{"formula": "hydroxylated monoclinic HfO2(-111), with 2.3 terminal OH and 2.3 bridging OH per nm²", "case": "surface Hf atom (bonded to 6 O, and to O of the adsorbate; 2.0 Å below the adsorbate-free surface's top heavy atom) beside intact adsorbed acetone, coverage 0.76 per nm²", "xc": "PBEsol ΔSCF on r²SCAN+rVV10 geometries", "remark": "its lab check passed, but had no case like this; its calibration, in a metal, may not carry over; a bond of the surface opens; less sure for a transition metal in a compound", "Hf 4f7/2 core ionization energy (relative to the vacuum level of the surface with no adsorbate, calibrated using one experimental peak) [eV]": 20.94}